First-principles data

compound	system	method	remark	valence band offset, E_VBM(Si) − E_VBM(a-SiO2) [eV]	conduction-band discontinuity ΔEc, amorphous SiO2 minus Si [eV]
stack of Al-doped HfO2/SiO2 on Si(001)	interface 4, the lower (001) face of Si against SiO2	DFT (r2SCAN)	one small model of the interface; the same calculation in HSE06 missed its lab check	3.19	2.42